Computed values

At the HSE06 ΔSCF on r2SCAN geometries level, an O atom (neighbours Zn at 1.90 Å (which has 4 O), Zn at 1.92 Å (4 O), Zn at 1.99 Å (4 O), In at 2.19 Å (5 O)) in amorphous In-Ga-Zn oxide (In:Ga:Zn = 2:1:3) (defect-free, quenched sample 7) (remark: not checked against measurements; a learned potential made the glass) shows an O 1s core-level shift (CLS) from the mean O binding energy in the pristine film of 0.22 eV.

According to r2SCAN+rVV10, the band of the skeletal bend at CH bonded to two C and Ru (mixed with the C-C stretch of CH bonded to two C and Ru; the highest in wavenumber of 3 such; one mode per cell) at the reacting site after the step Ru(EtCp)2 → C14H17Ru* + H* (Ru(EtCp)2 dissociates at a C-H bond of an ethyl's CH3) on Ir(111), with a quarter layer of O in fcc hollows (2×2) (1.0 nm² cell) (remark: not checked against measurements; the product may have lower forms) has a per-cell infrared absorption intensity for light polarized normal to the surface of 0.2 km/mol.

According to r2SCAN meta-GGA, Zr substituting for Nb in amorphous NbN (site-averaged) (remark: not checked against measurements; a learned potential made the glass) has an E<sub>sub</sub> (vs. bulk Zr and bulk Nb) of -1.07 eV.

At the rev-vdW-DF2 level, an ordered monolayer of the alcohol C18H38O (R-OH → RO* + H*, R = octadecyl, H* on a surface anion) on clean β-Ga<sub>2</sub>O<sub>3</sub>(010) (remark: this kind of calculation missed its lab check; at one density or more, includes a rearrangement of the surface) shows a most stable coverage by energy per molecule (among 1.46, 2.91 and 4.37) of 1.46 molecules/nm².

At the r2SCAN meta-GGA level, interstitial La in cubic Sc2O3 in Ia-3 (in the lowest form on its migration path) (remark: a rival form or path lies close; not checked against measurements) shows a defect relaxation volume in charge state +3 at E<sub>F</sub> = E<sub>VBM</sub> of 20.4 Å^3 and a relaxation volume ΔV<sub>rel</sub> of the +3 charge state, Fermi energy at the conduction band edge of 24.3 Å^3.

At the r2SCAN meta-GGA level, an Y atom occupying a Hf lattice site neighboring an O monovacancy (YHf–VO) in baddeleyite-type HfO<sub>2</sub> (3-coordinate O site, mean O–Hf bond length 2.08 Å, spin-only moments 1 μB (charge 0) and 0 μB (charge -1)) (remark: the host also self-traps holes; such barriers missed their lab check, and real ones can be far lower) shows an E<sub>b</sub>,p (classical, CC diagram, q = -1 before capture) of 2.45 eV.

According to LDA on r2SCAN+rVV10 geometries, a free-standing (010) film of 6 cation layers cut from polar orthorhombic (Pca21) ZrO2 (polar axis c, 2×1 cell, bare, doped with 2 N for O and 1 O vacancy per 54 Å² cell, dopants in the middle layers) (remark: not checked against measurements; includes a rearrangement of a face) has a dissolution energy of N from NH<sub>3</sub> with formation of H<sub>2</sub>O of 2.626 eV per N and a magnitude of the doping-induced change in the vacuum-level step of 0.01 eV.

At the optB88-vdW//rev-vdW-DF2 level, the reaction Al(CH3CH(CH2)CH3)2* + Ni(tmeda)Cl2* → Al(CH3CH(CH2)CH3)2Cl* + Ni(tmeda)Cl* on Al-terminated NiAl(100) (tmeda: tetramethylethylenediamine) (remark: this method puts whole depositions too far uphill) shows a reaction energy at infinite separation of the adsorbed species of -0.17 eV.

According to r2SCAN molecular dynamics, one impact of a neutral 25 eV Ar atom on silicon (100)-(2×1) with each dimer atom bonded to one hydrogen, after 3.4 per nm² of the hydrogen is replaced by fluorine (incident along the surface normal, on a trajectory passing 1.44 Å from the F atom 1.5 Å above the top and 1.75 Å from the Si atom at the top, substrate at 0 K, depth measured down from the topmost host atom, negative above it) (remark: one trajectory, not a mean) has a ΔE<sub>pot</sub>(t = 39 fs) of 5.46 eV, a ΔE<sub>pot</sub>(t = 46.4 fs) of 8.77 eV, a ΔE<sub>pot</sub>(t = 79.4 fs) of 12.78 eV, a ΔE<sub>pot</sub>(t = 143.9 fs) of 14.97 eV, a ΔE<sub>pot</sub>(t = 190.4 fs) of 11.50 eV and a ΔE<sub>pot</sub>(t = 244.4 fs) of 10.67 eV.

According to HSE06 on r2SCAN geometries, nitrogen on the boron site at the undissociated screw dislocation in cubic BN in F-43m, No. 216 (b = 1/2⟨110⟩, line direction ⟨110⟩, lowest-energy core structure found, one defect per 10.2 Å of line) (remark: not checked against measurements) has a most stable charge state at the dislocation core with the Fermi level at mid-gap of -1 e, a most stable charge state in the bulk with the Fermi level at mid-gap of 0.00 e, a (0/-1) transition level above the bulk valence band maximum for the defect at the dislocation core of 2.71 eV, a (-1/-2) transition level above the bulk valence band maximum for the defect at the dislocation core of 4.07 eV, a charge transition level ε(+2/+1) in the bulk, relative to the VBM of 1.44 eV and a charge transition level ε(+1/0) in the bulk, relative to the VBM of 2.81 eV.

According to ωB97X-D3(BJ), the reactant complex of the gas-phase abstraction Co(tmeda)Cl2 + Cl → Co(CH3N(CH2)CH2CH2N(CH3)CH3)Cl2 + HCl (triplet; tmeda: tetramethylethylenediamine) has a ΔS with respect to the free reactants at 298 K and 1 bar of -151.6 J/(mol K), a length of the additional Co-Cl bond between the two reactants of 2.22 Å, a MBO(Co–Cl) for the additional bond between reactants 1 and 2 of 0.88, a net Hirshfeld charge on the first reactant moiety of 0.27 e and a net spin population on the first reactant fragment of 1.90.

At the r2SCAN+rVV10//rev-vdW-DF2 level, the reaction Ru(cyclo[CH2CHCHCHCHCH])* → Ru* + cyclo[CH2CHCHCHCHCH]* on Ru/Si-terminated CsCl-type RuSi(110) precovered with 14.4 Si per nm² (supercell area of 0.97 nm²) (remark: this method puts whole depositions too far uphill) shows a reaction energy at infinite separation of the adsorbed species of 0.04 eV.